Simulation summary

Calculations on Nb2WTiC4 (space group R3m, No. 160) with r²SCAN+D3(BJ) (remark: doubtful: it includes the strain energy of another functional's geometry) yield a formation energy per atom of -0.61 eV atom⁻¹.
With r²SCAN, we obtain for Mn substituting for Cu in CaNi3CuB (space group P6/mmm) (1 in 6) a lattice constant a of 5.072 angstrom, a c of 6.783 angstrom, a doped-site bond distance d_avg, averaged over the 6 nearest neighbours of 2.520 angstrom and a volume change per atom of 0.892 %.
Calculations on a slab model of the (100) surface of CaZn2GaAl (~10 Å thick ({100} of the parent tetragonal lattice)) with r²SCAN yield an electron work function of 4.00 eV.
Calculations on the Va_{O}^{×} defect (site 3 of 4) in HBiSe2O6 (space group Cmc2_1, No. 36) (supercell size: 60 atoms) with LC-ωPBE yield a calculated maximum gap around the Fermi energy of 8.594 eV and a calculated energy of the lowest unoccupied state relative to the highest occupied state of 8.594 eV.
With optB88-vdW, we obtain for Pd5AuIn6 (space group P2/m, No. 10) a DOS within ~0.4 eV of EF of 0.311 states/eV per atom.
Calculations on TaVB3 (space group Cmcm, No. 63) with TM (remark: doubtful: it includes the strain energy of another functional's geometry) yield a formation energy per atom of -0.85 eV atom⁻¹.
Calculations on the (100) surface of V3B2 (space group P4/mbm, No. 127) (film thickness 11.4 Å) with r²SCAN yield an E_surf of 4.16 J/m2.
With HSE06, we obtain for the Y_{Sn} defect in rock salt tin monoselenide (sublattice concentration 1/16) a calculated energy of the lowest unoccupied state relative to the highest occupied state of 0.000 eV.
When GaP (F-43m) is measured, the surface energy is 2.6 J/m² (single crystal, (100) face, indentation bend fracture). Calculations on the (11-20) surface of 2H-gallium phosphide (film thickness 7.7 Å) with LDA (remark: doubtful: it includes the strain energy of another functional's geometry) yield an E_surf of 0.91 J/m2.
With PBEsol, we obtain for the O_{i}^{×} defect in SnSi7C2Ge6 (space group Imm2, No. 44) (supercell size: 32 atoms) a DOS within ~0.4 eV of EF of 0.195 states/eV per atom.
With r²SCAN, we obtain for Te substituting for Br (site 2 of 2) in KTl2Br3 (space group C2/m) (1 in 15) a net magnetic moment of the simulation cell (spin only) of 1 Bohr magnetons and a largest local spin magnetic moment μ_spin of 0.426 Bohr magnetons.
Calculations on the Sb_{Bi} defect in SrCuBi (space group P-6m2, No. 187) (sublattice concentration 1/8) with SG4 yield an energy of substitution of -0.52 eV.
With r²SCAN, we obtain for NiPd7Cu4Sn4 (space group P-43m) a formation energy per atom of -0.34 eV atom⁻¹.
With r²SCAN, we obtain for BaHfWN4 (space group P2_1/m, No. 11) a calculated band gap of 2.35 eV.
With PBEsol+U, we obtain for the (10-10) surface of CsVI3 (space group P6_3/mmc, No. 194) (film thickness 13.8 Å) (remark: not the ground state; doubtful: it includes the strain energy of another functional's geometry) an E_surf of 0.07 J/m2.
Measurements on undoped Sr2Ta2O7 (Cmcm) find a band gap of 4.6 eV (powder). With r²SCAN+rVV10, we obtain for the S_{O} defect (3-fold site) in strontium pyrotantalate (space group C2/m, No. 12) (sublattice concentration 1/21) a calculated maximum gap around the Fermi energy of 4.071 eV and a calculated energy of the lowest unoccupied state relative to the highest occupied state of 4.071 eV.
Calculations on the (110) surface of Hf5NbFe4 (space group P4/mmm, No. 123) (film thickness 4.4 Å) with HSE06 yield an electron work function of 3.90 eV.
Calculations on the (010) surface of Sc3AsTe (space group P2_1/m, No. 11) (film thickness 3.9 Å) with TM yield an electron work function of 3.42 eV.
With r²SCAN, we obtain for the Ti_{Pt} defect in Pt2Al3 (space group P-3m1, No. 164) (sublattice concentration 1/18) a DOS within ~0.4 eV of EF of 0.268 states/eV per atom.
With MS-PBEl, we obtain for the (10-10) surface of TaMoAs2 (space group P-3m1, No. 164) (film thickness 5.7 Å) (remark: doubtful: it includes the strain energy of another functional's geometry) an E_surf of 1.23 J/m2.
Calculations on PbCdSnS3 (space group P3m1, No. 156) with PBEsol yield a hole eff. mass (directional harmonic avg.) of 0.412 m_0, a Hill shear modulus of 26.56 GPa, a VRH Young's modulus of 70.45 GPa, an elastic constant C11 of 101.7 GPa and an elastic constant C12 of 51.29 GPa.
With HSE06, we obtain for the Va_{S}^{×} defect (site 2 of 4) in CdZnS2 (space group Cm, No. 8) (supercell size: 32 atoms) a calculated maximum gap around the Fermi energy of 2.772 eV and a calculated energy of the lowest unoccupied state relative to the highest occupied state of 2.772 eV.
Calculations on the (110) surface of Au2AgAl (space group P4/mmm, No. 123) (film thickness 4.4 Å) with HSE06 yield a DOS within ~0.2 eV of EF of 0.474 states/eV per atom.
With rev-vdW-DF2, we obtain for Y substituting for Hf (4-fold site) in Hf6PdAs2 (space group P31m) (1 in 18) a DOS within ~0.4 eV of EF of 0.636 states/eV per atom.